Simulation summary

Zr6PtBi2 (space group P-62m, hexagonal)
functional: DFT-r2SCAN
intrinsic resistivity at 300 K: 50.5 μΩ cm

LaCuSb2 (space group P4/nmm, tetragonal)
functional: DFT-r2SCAN
intrinsic resistivity at 300 K: 41.7 μΩ cm

CaNbB4 (space group P6/mmm, hexagonal)
functional: DFT-r2SCAN
intrinsic resistivity at 300 K: 25.4 μΩ cm

ScNbB4 (space group Immm, orthorhombic)
functional: DFT-r2SCAN
intrinsic resistivity at 300 K: 8.0 μΩ cm

CaPd3In2 (space group P6mm, hexagonal)
functional: DFT-r2SCAN
intrinsic resistivity at 300 K: 8.7 μΩ cm

WC-type ruthenium monoboride
functional: DFT-r2SCAN
intrinsic resistivity at 300 K: 6.6 μΩ cm

AcPd3 (space group R-3m)
functional: DFT-r2SCAN
intrinsic resistivity at 300 K: 46.3 μΩ cm

C15 TaV2 (space group Fd-3m, cubic)
functional: DFT-PBEsol
intrinsic resistivity at 300 K: 80.2 μΩ cm

C15 CuBe2
functional: DFT-r2SCAN
intrinsic resistivity at 300 K: 4.8 μΩ cm

ThGe2 (thorium digermanide) (space group Cmmm, orthorhombic)
functional: DFT-PBEsol
intrinsic resistivity at 300 K: 40.5 μΩ cm

CaPdAl (space group Cmcm, orthorhombic)
functional: DFT-r2SCAN
intrinsic resistivity at 300 K: 15.1 μΩ cm

BaZn2GeSi (space group I4mm)
functional: DFT-r2SCAN
intrinsic resistivity at 300 K: 29.7 μΩ cm

Li2PtH3 (space group Immm, orthorhombic)
functional: DFT-r2SCAN
intrinsic resistivity at 300 K: 8.3 μΩ cm

CsPd4P3 (space group P4/mmm, tetragonal)
functional: DFT-PBEsol
intrinsic resistivity at 300 K: 45.4 μΩ cm

CaCeSi4 (space group P6/mmm, hexagonal)
functional: DFT-PBEsol
intrinsic resistivity at 300 K: 30.4 μΩ cm

β1-NiZn
functional: DFT-r2SCAN
intrinsic resistivity at 300 K: 3.8 μΩ cm

CaIn2 (space group P63/mmc, hexagonal)
functional: DFT-r2SCAN
intrinsic resistivity at 300 K: 31.9 μΩ cm

ZrCuSn (space group P63mc, hexagonal)
functional: DFT-PBEsol
intrinsic resistivity at 300 K: 49.1 μΩ cm

LiPdCu4 (space group Cmmm, orthorhombic)
functional: DFT-r2SCAN
intrinsic resistivity at 300 K: 3.5 μΩ cm

Sc2BiAs (space group R-3m, rhombohedral)
functional: DFT-r2SCAN
intrinsic resistivity at 300 K: 21.9 μΩ cm

ThGa2 (space group I41/amd, tetragonal)
functional: DFT-r2SCAN
intrinsic resistivity at 300 K: 32.3 μΩ cm

Mo2C (dimolybdenum carbide) (space group P-31m, trigonal)
functional: DFT-PBEsol
intrinsic resistivity at 300 K: 40.8 μΩ cm
experiment: Mo2C (hexagonal, P63/mmc): resistivity 97.5 μΩ cm

SrSnAs (space group P4/nmm, tetragonal)
functional: DFT-r2SCAN
intrinsic resistivity at 300 K: 58.2 μΩ cm

BaNiSn3 (space group I4mm, tetragonal)
functional: DFT-PBEsol
intrinsic resistivity at 300 K: 19.3 μΩ cm